[ωB97M-V//r2SCAN+rVV10] chlorine-terminated m-HfO2(-111) with a Cl surface density of 9.2 nm⁻², reaction HfBr3* + Cl* + HBr(g) → HfBr4* + HCl(g) at a top Hf atom (originally bonded to 4 O and 3 Cl), 1.31 nm² surface cell (remark: not checked against measurements; includes the strain of a crowded layer; may include a rearrangement of the surface): reaction energy of the ligand's uptake = 0.00 eV
[RPBE//r2SCAN+rVV10] fluorinated α-Al2O3(0001), with 10.2 F per nm², reaction AlBr* + F* + HBr(g) → AlBr2* + HF(g) at a top Al atom (originally bonded to 3 F and 3 O), in a rebuilt form of the surface, 1.37 nm² cell (remark: not checked against measurements; the starting site has a lower form; the surface has many rebuilt forms, and lower ones may exist): reaction energy of the ligand's uptake = 0.46 eV
[HSE06-D3(BJ)//r2SCAN+rVV10] a-AlF3, reaction AlBr* + F* + SiBr4(g) → AlBr2* + SiFBr3(g) at a top Al atom (originally bonded to 5 F), 1.39 nm² surface cell (remark: not checked against measurements; one site of one small amorphous model): reaction energy of the ligand's uptake = -0.09 eV
[ωB97M-V//r2SCAN+rVV10] MgCl2 (10-14), reaction Mg* + Cl* + CH4(g) → Mg(CH3)* + HCl(g) at a top Mg atom (originally bonded to 5 Cl), 1.56 nm² surface cell (remark: not checked against measurements): reaction energy of the ligand's uptake = 2.79 eV
[ωB97M-V//r2SCAN+rVV10] a-HfF4, reaction Hf(hfac)* + F* + Hhfac(g) → Hf(hfac)2* + HF(g) at a top Hf atom (originally bonded to 6 F), 1.39 nm² surface cell (remark: not checked against measurements; a state may be metastable; one site of one small amorphous model): reaction energy of the ligand's uptake = -0.44 eV
[RPBE//r2SCAN+rVV10] GaF3(01-12) at its sixfold site, reaction Ga* + F* + Sn(acac)2(g) → Ga(acac)* + SnF(acac)(g) at a top Ga atom (originally bonded to 6 F), 2.01 nm² cell (remark: not checked against measurements): reaction energy of the ligand's uptake = -0.74 eV
[HSE06-D3(BJ)//r2SCAN+rVV10] HfF4(100), reaction Hf(C2H5)* + F* + C2H6(g) → Hf(C2H5)2* + HF(g) at a top Hf atom (originally bonded to 6 F), 1.52 nm² cell (remark: not checked against measurements): reaction energy of the ligand's uptake = 2.72 eV
[ωB97M-V//r2SCAN+rVV10] β-ZrF4 (100) surface, reaction Zr(THF)* + THF(g) → Zr(THF)2* at a top Zr atom (originally bonded to 6 F), 1.54 nm² surface cell (remark: not checked against measurements): reaction energy of the ligand's uptake = -1.07 eV
[RPBE//r2SCAN+rVV10] CuCl2 (001), reaction Cu* + Cl* + HI(g) → CuI* + HCl(g) at a top Cu atom (originally bonded to 4 Cl), 1.67 nm² surface cell (remark: not checked against measurements; a lower magnetic state may exist; its electronic state is in doubt): reaction energy of the ligand's uptake = -0.08 eV
[ωB97M-V//r2SCAN+rVV10] BaF2 (111), reaction Ba* + F* + SiI4(g) → BaI* + SiFI3(g) at a top Ba atom (originally bonded to 7 F), 1.48 nm² surface cell (remark: not checked against measurements): reaction energy of the ligand's uptake = -1.00 eV
[RPBE//r2SCAN+rVV10] F-terminated wurtzite ZnO(10-10) with 11.9 F/nm², reaction Zn(tfac)* + F* + Htfac(g) → Zn(tfac)2* + HF(g) (tfac = trifluoroacetylacetonate) at a top Zn atom (originally bonded to 4 F and 1 O), 1.34 nm² surface cell (remark: not checked against measurements; the surface is metastable, as it has a lower form): reaction energy of the ligand's uptake = 1.04 eV
[r2SCAN+rVV10] a-AlOF, reaction Al(HCOO)* + F* + HCOOH(g) → Al(HCOO)2* + HF(g) at a top Al atom (originally bonded to 4 F and 2 O), reconstructed surface, 1.39 nm² cell (remark: not checked against measurements; a state may be metastable; one site of one small amorphous model): reaction energy of the ligand's uptake = 0.02 eV
[RPBE//r2SCAN+rVV10] F-terminated β-Ga2O3(010) (11.6 F/nm²), reaction Ga* + F* + CH3OH(g) → Ga(OCH3)* + HF(g) at a top Ga atom (originally bonded to 3 F and 2 O), 1.37 nm² surface cell (remark: not checked against measurements; the surface is metastable, as it has a lower form): reaction energy of the ligand's uptake = 0.04 eV
[r2SCAN+rVV10] InF3 (01-12), reaction In* + F* + H(Me2amd)(g) → In(Me2amd)* + HF(g) (Me2amd = N,N'-dimethylacetamidinate) at a top In atom (originally bonded to 6 F), 1.17 nm² surface cell (remark: not checked against measurements): reaction energy of the ligand's uptake = -0.74 eV
[HSE06-D3(BJ)//r2SCAN+rVV10] LaF3(0001), reaction La(CH3)2* + F* + CH4(g) → La(CH3)3* + HF(g) at a top La atom (originally bonded to 9 F), 1.33 nm² cell (remark: not checked against measurements): reaction energy of the ligand's uptake = 3.32 eV
[rev-vdW-DF2//r2SCAN+rVV10] CoCl2 (10-14), reaction Co* + NH3(g) → Co(NH3)* at a top Co atom (originally bonded to 5 Cl), 1.49 nm² surface cell (remark: not checked against measurements): reaction energy of the ligand's uptake = -1.02 eV